| formula | symmetry | method | remark | density of states within about 0.4 eV of the Fermi level [states/eV per atom] |
|---|---|---|---|---|
| rhombohedral MoCoNiSi<sub>3</sub> | R3m | GGA-PBE | doubtful: the average over energy may be far from the value at the Fermi level itself, and can even change the other way | 0.534 |
| cubic Sr<sub>3</sub>NbO<sub>4</sub> | Pm-3m | GGA-PBE | - | 0.485 |